DFT results

DFT-r2SCAN run on ruthenium tungsten oxide (Ru2WO6) [P21/c, #14] finished: formation enthalpy = -1.6 eV atom⁻¹
DFT-r2SCAN run on intermetallic YCr [P4/nmm, #129] finished: formation enthalpy = 0.2 eV atom⁻¹
DFT-r2SCAN run on lithium manganese nitride (Li6MnN4) [P-43m, #215] finished: atomic volume = 10 Å³/atom
r²SCAN+U run on barium vanadium fluoride (BaVF4) [Cmc21, #36] finished: ρ = 4.72 g/cm³, E_hull (compound itself excluded from the hull) = -2 meV per atom
PBEsol+DMFT at 600 K with a fixed double counting run on Co6RhPd [Fm-3m], double counting: fixed, bands: pbesol, kelvin: 600 finished: share of the density of states projected onto magnetic ions at the poorer gap edge in dynamical mean-field theory (0 if there is no gap or a wide band sets it) = 0.00 %
DFT-r2SCAN run on cobalt aluminum boride (CoAlB4) [Cmmm, #65] finished: formation enthalpy = 0.0 eV atom⁻¹
r²SCAN+U+rVV10 run on molybdenum fluoride (MoF4) [I4/m, #87] finished: formation enthalpy = -2.7 eV atom⁻¹
r²SCAN+U run on iron molybdenum oxide (Fe2MoO6) [C2/c, #15] finished: largest local moment = 3.85 Bohr magnetons, saturation magnetisation μ_0M_s = 0.00 T, energy of the lowest non-ferromagnetic order relative to the ferromagnetic state = -121.6 meV per magnetic atom